DFT results

tetragonal WSi2 [I4/mmm], F_i center, alternative low-energy configuration, F coordinated to 1 Si and 2 W, 1.04 Å from the closest Si site of the defect-free lattice | DFT-r2SCAN | minimum F-Si distance: 1.69 Å | minimum F-W distance: 2.14 Å